DFT results

When Pt$_2$Sn$_5$ (space group R$\bar{3}$m) is calculated with hybrid DFT (HSE06), the bulk modulus B is 89 GPa. When Nb$_3$NiO$_8$ (space group Cm) is calculated with r²SCAN+rVV10, the net spin moment is 0.17 Bohr magnetons per atom. We ran PET-OMat-S (machine-learned potential) on SrGe2Te3 (space group P-3m1) and found that its minimum optical phonon frequency ω$_{min}$ at the Γ point (imaginary modes negative) is -56.19 1/cm. When W2V2STe7 (space group P3m1) is calculated with r²SCAN+rVV10, the calculated density is 7.782 g/cm³, the average nearest-neighbor distance ⟨d$_{NN}$⟩ is 2.664 Å, the a is 3.517 Å, the unit-cell parameter c is 27.79 Å and the average nearest-neighbor distance at the 6-coordinate V site is 2.687 Å. We ran DFT (r2SCAN) on MgSn$_2$HgSe$_4$ (space group Imma) (ordered Imma structure with 46% unlike-atom pairs) and found that its computed bandgap is 0.00 eV. When Hf$_2$NiCu$_3$AlGa (space group P3m1) is calculated with DFT (r2SCAN), the a is 4.139 Å, the unit-cell parameter c is 15.81 Å, the calculated density is 9.953 g/cm³, the average nearest-neighbor distance ⟨d$_{NN}$⟩ is 2.515 Å, the d$_{min}$(Ga–first shell) is 2.460 Å and the longest Ga bond length in the first coordination shell is 2.520 Å. When Au$_2$CdSiSe$_4$ (space group I$\bar{4}$2m) is calculated with DFT (PBEsol), the average volume per atom is 24.8 Å³/atom. We ran DFT (r2SCAN) on Mn$_3$Zn$_{11}$ (space group Immm) (ε$_{biax}$ = -1% in the (001) plane) (remark: doubtful) and found that its average volume per atom is 14.4 Å³/atom.